DFT results

Task: estimate the r2SCAN on r2SCAN+rVV10 geometries result for reacted SiH4 (split into SiH (on Mo) and 3 × H (on Mo)) on uncovered (110) face of molybdenum (surface concentration Γ = 0.89 nm⁻²) (remark: other products may be lower).
Answer: work function (WF) of the surface with the adsorbed species 4.55 eV

Task: estimate the r2SCAN on r2SCAN+rVV10 geometries result for intact adsorbed CO on Ru(0001)-(2×2) with 0.25 ML of O in hcp sites (surface concentration Γ = 0.99 nm⁻²).
Answer: work function (WF) of the surface with the adsorbed species 5.46 eV